amorphous In-Zn-O with In:Zn = 1:3, Zn atom (neighbours O at 1.93, 1.94, 2.00 and 2.04 Å; nearest metal Zn at 2.99 Å; 4.14 Å from the defect) at an O vacancy holding two H (charge +1; as two H on metals; the missing O was bonded to 4 Zn; nearest metals Zn at 1.7 Å, Zn at 2.0 Å, Zn at 2.5 Å, Zn at 3.2 Å and Zn at 3.5 Å); r2SCAN (remark: a learned potential made the glass; the structure isn't a minimum in HSE06; the isotropic part lacks core polarization; this form is never the stable one in HSE06); ⁶⁷Zn isotropic hyperfine parameter A_iso: -12.3 MHz; ⁶⁷Zn hyperfine coupling Axx (smallest-magnitude principal value): -9.3 MHz; ⁶⁷Zn HFC tensor principal value of intermediate magnitude: -12.0 MHz; largest-magnitude principal value of the ⁶⁷Zn hyperfine tensor: -15.6 MHz
[SnF₂(H₂O)₄]2+ cation in aqueous media, singlet octahedral complex; ωB97M-V/SMD//B3LYP-D4 with no outer waters; net atomic charge of tin from intrinsic atomic orbitals: 2.18 e; average intrinsic atomic orbital (IAO) charge per F ligand: -0.62 e; IAO charge per coordinated H2O (avg.): 0.26 e; highest IAO charge on any H atom: 0.469 e
amorphous In-Ga-O with In:Ga = 1:5, O atom (bonded to 1 In and 2 Ga; 3.43 Å from the defect) at an O vacancy (charge +2; the missing O was bonded to 1 In and 2 Ga; nearest metals Ga at 2.0 Å, In at 2.4 Å, Ga at 2.5 Å, Ga at 3.4 Å and Ga at 3.7 Å); r2SCAN (remark: such values missed their lab check; a learned potential made the glass; the structure isn't a minimum in HSE06; includes a lasting rearrangement of the glass); ¹⁷O C_Q: 4.33 MHz; electric-field-gradient (EFG) asymmetry η: 0.19
oxygen vacancy in amorphous In–Ga–Zn–O (In:Ga:Zn = 3:1:1), average over samples, Fermi energy at the conduction band bottom, with respect to ½O₂; HSE06 (relaxed in HSE06) (remark: a learned potential made the glass; not checked against measurements); ΔEf of the most stable configuration among the sites, q = +2: 1.62 eV; ΔEf of the most stable configuration among the sites, q = 0: 2.40 eV
glassy SiO₂ of low density, one CO2 molecule, static geometry at the minimum-energy site of one simulation cell, centre 2.85 Å from the closest atom of the guest-free glass, closest contact C···O = 2.86 Å; r2SCAN+rVV10 (remark: the glass is a bond-switching model); highest harmonic normal-mode frequency of the gas species with the glass network fixed: 2410 cm^-1; 2nd largest harmonic wavenumber of the guest species with the host immobilized: 1350 cm^-1; 3rd highest harmonic normal-mode frequency of the gas species with the glass network fixed: 640 cm^-1; 4th highest guest harmonic frequency in the frozen-host approximation: 640 cm^-1; 5th highest guest harmonic frequency in the frozen-host approximation: 110 cm^-1; 6th highest guest harmonic frequency in the frozen-host approximation: 100 cm^-1
slab model of the orthorhombic Pca21 HfO₂ (110) surface (free-standing, 8 cation layers), polar axis along [001], (1×2) surface cell, no adsorbates; r2SCAN+rVV10 (remark: this method missed its lab check); expansion (+) or contraction (−) of the 1–2 cation layer spacing relative to bulk (numbering starts at the outermost layer, both faces averaged): -17.4 %; expansion (+) or contraction (−) of the 2–3 cation layer spacing relative to bulk (numbering starts at the outermost layer, both faces averaged): 7.9 %; expansion (+) or contraction (−) of the 3–4 cation layer spacing relative to bulk (numbering starts at the outermost layer, both faces averaged): -5.6 %; expansion (+) or contraction (−) of the 4–5 cation layer spacing relative to bulk (numbering starts at the outermost layer, both faces averaged): 3.3 %
beta-silicon nitride, substitutional Ge impurity at the N site, charge -2, spin 1/2, on the N site with 3 Si at a mean 1.74 Å, about Cs symmetry, nucleus: Si with 3 N at 1.77 to 1.83 Å and 1 Ge at 2.19 Å, with the most spin; PBEsol on HSE06 geometries (remark: this charge is never the stable one); spin-up minus spin-down electron count in the atom's Voronoi cell: 0.289 electrons
Hf(OiPr)4 adsorbed on bare Mo(110), coverage 0.65 per nm², intact; r2SCAN+rVV10; net QTAIM charge of the adsorbate: -0.56 e; ΔΦ: -1.33 eV
gas-phase reaction NbI4 → NbI3 + I; a collision-limit estimate on r2SCAN-D4//PBE0-D3(BJ) (remark: not checked against measurements); log10 of an upper bound on the high-pressure rate constant in s⁻¹ at 200 °C: -13.2; log10 of an upper bound on the high-pressure rate constant in s⁻¹ at 300 °C: -7.8; log10 of an upper bound on the high-pressure rate constant in s⁻¹ at 400 °C: -4.0
amorphous InGaZnO4 (cooled at 270 K/ps), O atom (bonded to 2 In and 2 Zn; to 1 In and 2 Zn without the defect; 1.89 Å from the defect) at an O vacancy (charge 0; the missing O was bonded to 1 In, 1 Ga and 2 Zn; nearest metals Zn at 1.7 Å, Zn at 1.7 Å, Ga at 1.7 Å, In at 2.4 Å and In at 3.4 Å); HSE06 on r2SCAN geometries (remark: such values missed their lab check; a learned potential made the glass; includes a lasting rearrangement of the glass); ¹⁷O C_Q: -2.22 MHz
gaseous GeHMeCl2⁻, doublet, anion of: dichloro(methyl)germane; ωB97X-D3(BJ); Hirshfeld-partitioned spin population of the methyl fragment: 0.07; Hirshfeld ρs per Cl atom: 0.15
amorphous indium gallium zinc oxide with an atomic ratio of In:Ga:Zn = 4:1:1, In atom (bonded to 5 O; 3.26 Å from the defect) at interstitial H (charge -1; as a hydroxyl; nearest metals In at 2.4 Å, In at 2.4 Å, In at 2.5 Å, In at 2.9 Å and Ga at 3.0 Å); HSE06 on r2SCAN geometries (remark: such values missed their lab check, which had only other elements; a learned potential made the glass; metals trap two of the electrons, and in HSE06 such forms are almost never as stable as charge +1; includes a lasting rearrangement of the glass; the sign means little, as η is near 1); QCC C_Q for In-115: -239 MHz
the gas-phase dissociation PH2(OMe) → PH(OMe) + H; ωB97M-V//ωB97X-D3(BJ) (remark: not checked against measurements); BDE at 0 K: 3.31 eV
rock-salt ScBi (Fm-3m), r2SCAN structure; LAK (remark: without dispersion, so weakly bound layers or chains may lie too far apart); product of bulk resistivity and electron mean free path, ρ₀λ, for constant mean free path: 48.8 ×10⁻¹⁶ Ω m²
the gas-phase dissociative ionization e⁻ + AlMe2I → AlMeI + CH3⁺ + 2 e⁻; B2GP-PLYP-D3(BJ)//ωB97X-D3(BJ) (remark: not checked against measurements); 0 K thermochemical limit for the reaction: 13.17 eV
tetragonal rutile tin dioxide, complex of a H interstitial defect and a substitutional N impurity at the O site, charge +1, spin 1/2, about Cs symmetry, nucleus: H with 1 O at 0.98 Å, part of the defect, 3.05 Å from the atom with the most spin; HSE06 (remark: a lower, rearranged state exists); ¹H A-tensor principal component of least magnitude: -1.66 MHz; intermediate-magnitude principal value of the ¹H hyperfine tensor: -2.01 MHz; ¹H HFC Azz (principal value of largest magnitude): 5.63 MHz
amorphous indium gallium zinc oxide with an atomic ratio of In:Ga:Zn = 1:3:2, Ga atom (neighbours O at 1.83, 1.85, 1.86 and 1.90 Å; nearest metal Zn at 2.90 Å; 4.49 Å from the defect) at an O vacancy (charge +1; the missing O was bonded to 2 In, 1 Ga and 1 Zn; nearest metals In at 2.1 Å, Zn at 2.2 Å, In at 2.4 Å, Ga at 3.0 Å and Zn at 3.1 Å); LAK on r2SCAN geometries (remark: a learned potential made the glass; this form is never the stable one in HSE06); local s spin magnetization inside the PAW sphere: 0.005 electrons; p component of the local spin magnetization in the PAW sphere: 0.004 electrons; d-projected spin population within the atomic PAW sphere: 0.001 electrons
SiF₃I(ads) → SiF₃(ads) + I(ads) on C54-TiSi₂(131) (Si/Ti termination, a < b < c); r2SCAN+rVV10//rev-vdW-DF2 (remark: the same calculation in rev-vdW-DF2 missed its lab check); activation barrier relative to the adsorbed reactant: 0.21 eV; ETS − E(gas-phase reactant): -0.73 eV
a shorted capacitor of tetragonal (P4mm) PbTiO3 (001) between Pt(001) electrodes, 17 cation planes thick, ending in TiO2, fcc Pt strained to fit the film, abrupt single-domain model, with Hf in place of all the outermost cations at its top interface, polarized toward the top interface; LDA on r2SCAN+rVV10 geometries (remark: the same calculation in HSE06 missed its lab check); electron Schottky barrier height with polarization pointing away from the interface: 0.84 eV; electron SBH at the interface on the head side of the polarization vector: 1.37 eV; p-type SBH (polarization away from the interface): 0.84 eV; hole barrier height for polarization directed toward the interface: 0.31 eV
gas-phase ion-pair dissociation e⁻ + PtO(OH) → Pt(OH)⁺ + O⁻ + e⁻; PBE0-D3(BJ)//ωB97X-D3(BJ) (remark: not checked against measurements); 0 K thermochemical limit for the reaction: 12.09 eV
amorphous In-Ga-Zn oxide (In:Ga:Zn = 3:1:2), O atom (bonded to 2 Ga and 2 Zn; 3.09 Å from the defect) at an O vacancy holding one H (charge +1; as H on metal; the missing O was bonded to 2 In and 1 Ga; nearest metals In at 2.0 Å, In at 2.4 Å, Ga at 2.4 Å, Ga at 3.2 Å and Zn at 3.5 Å); r2SCAN (remark: such values missed their lab check; a learned potential made the glass); ¹⁷O C_Q: -3.18 MHz; electric-field-gradient (EFG) asymmetry η: 0.62
amorphous In-Ga-Zn oxide (In:Ga:Zn = 5:1:6), O atom (bonded to 4 In; 2.96 Å from the defect) at interstitial H (charge -1; as H on metal; nearest metals In at 2.1 Å, In at 2.2 Å, In at 2.2 Å, In at 2.9 Å and Zn at 2.9 Å); r2SCAN (remark: not checked against measurements; a learned potential made the glass; usually not the lowest form at this charge; without the cell's charged background, about 0.2 eV higher per unit of positive charge; with the core hole its sign may differ); initial-state O 1s core-level binding energy shift relative to the O average in the defect-free film: -0.02 eV; initial-state contribution to the O 1s binding energy shift, referenced to the same atom with no defect present: 0.01 eV
Al2O3 (R-3c), corundum-type structure, in shear on (0001) along [1-100], other stresses relaxed; r2SCAN (remark: this method missed its lab check); theoretical strength in shear τth (first local maximum of the Cauchy stress): 17.6 GPa; ratio of ideal shear strength to shear modulus: 0.117
gas-phase ion-pair formation e⁻ + MoO(acac)2 → Mo(acac)2⁺ + O⁻ + e⁻, acac: acetylacetonato; PBE0-D3(BJ)//ωB97X-D3(BJ) (remark: not checked against measurements); 0 K thermochemical limit for the reaction: 10.20 eV
the aqueous cleavage of the Si-N bond of Si(NH2)F2-NH2 (a cluster model of silicon nitride) by H3PO4, 3 further explicit waters, etchant at 1 mol/L, associative path; ωB97M-V/SMD//B3LYP-D4 (remark: this method missed its lab check; ωB97M-V's Si-N barriers are far below those from measured etch rates); gas-phase electronic contribution to the activation free energy at 25 °C: 90.9 kJ/mol; continuum solvation contribution to ΔG‡ at 25 °C: -22.7 kJ/mol; zero-point energy contribution to the Gibbs free energy of activation at 25 °C: -9.4 kJ/mol; thermal enthalpy correction to ΔG‡ (excluding ZPE) at 25 °C: 3.0 kJ/mol; entropic barrier −TΔS‡ at 25 °C: -7.2 kJ/mol
H₂O(ads) → OH(ads) + H(ads) on the Ru(10-11) surface; RPBE//rev-vdW-DF2 (remark: not checked against measurements); reaction energy with each species adsorbed separately: -0.52 eV
tantalum (Ta) (Im-3m), Se at a substitutional site; r2SCAN; ΔV_rel, 216-site supercell: -1.5 Å^3; separation between the defect atom and its nearest Ta neighbour: 2.87 Å; Bader net charge of the selenium atom forming the defect: -1.12 e
zinc-blende gallium arsenide, substitutional Er impurity at the Ga site, electrically neutral; HSE06 (remark: from a small supercell, whose images affect the defect strongly); diagonal element of the isotropic on-site force-constant matrix of Er: 10.9 eV/Å²
bixbyite indium(III) oxide (Ia-3), substitutional C impurity at the In site, In site with C2 symmetry, charge state +1, C relaxed off-site, resembling a vacancy-interstitial pair, free-carrier scattering neglected; HSE06 (partly with r2SCAN force constants) + T-matrix and Boltzmann transport (remark: the same calculation in r2SCAN missed its lab check on dopants that give free carriers; the defect's scattering is probably a little low; rough, as an atom is too loosely held to be harmonic); lattice thermal conductivity (LTC) with 1 × 10^17 defects/cm^3 at room temperature: 12.7 W m-1 K-1; lattice thermal conductivity at room temperature for a defect concentration of 1 × 10¹⁸ cm⁻³: 12.7 W m-1 K-1; lattice thermal conductivity κl (300 K, 1e19 defects/cm³): 12.0 W m-1 K-1; lattice thermal conductivity κL (300 K, 1e20 defects/cm³): 8.69 W m-1 K-1
ZB Al₀.₇₅Sc₀.₂₅N containing 16.7% lanthanum (cation basis), zero pressure, one Al₂₈Sc₁₂La₈N₄₈ SQS; r2SCAN (remark: not checked against measurements); unit-cell parameter a: 4.679 Å
bare W(110), WCl5 adsorbed on a full inhibitor layer of butanethiol (bound by BuSH → C4H9* + S* + ½ H2; 2.7 per nm²), 1.48 nm² cell; r2SCAN+rVV10 (remark: it binds more strongly between the inhibitors; the adsorbed precursor is ionized, so this holds only at about one per cell); shortest distance from the molecule's Cl to an inhibitor's H: 2.65 Å; height of the precursor's W relative to the undisturbed layer's topmost non-H atom: 1.1 Å; Bader charge of the adsorbate: -0.73 e
reaction Mo(CH3C(CH2)(CH3)N)((CH3)3CN)* → Mo((CH3)3CN)* + CH3C(CH2)(CH3)N* on Si-terminated Mo3Si(110); RPBE//rev-vdW-DF2 (remark: this method puts whole depositions too far uphill); reaction energy with each species adsorbed separately: 0.24 eV